Simulation summary

wurtzite-phase GaN(0001) capacitor with NbO2-terminated SrNbO3(001) top and bottom electrodes shorted together, N = 8 cation layers, cubic (Pm-3m) perovskite SrNbO3 electrodes in-plane strained to the film, one domain | spin-polarized r2SCAN+rVV10 on geometries relaxed without spin (remark: the same calculation in HSE06 missed its lab check; an interface reacted; sensitive to the k-mesh; in GaN, electron barriers came out too high and hole barriers too low) | φBn at the interface where P points from the electrode into the film 0.68 eV | electron Schottky barrier height with polarization pointing toward the interface 0.89 eV | φBp at the interface where P points from the electrode into the film 1.64 eV | EF − EV at the interface that the polarisation points towards 1.43 eV